Computed values

crystal & symmetry & case & theory & remark & result \\
\hline
monoclinic NiCoZr$_{2}$ & P2$_{1}$/m & - & DFT-PBEsol & without LO-TO splitting & highest Γ-point phonon frequency 223 1/cm \\
orthorhombic In$_{4}$Ni$_{2}$MgCa & Amm2 & (010) surface plane, 4.2-Å-thick slab & PET-OMat-S (machine-learned potential) & - & surface energy 0.77 J m⁻² \\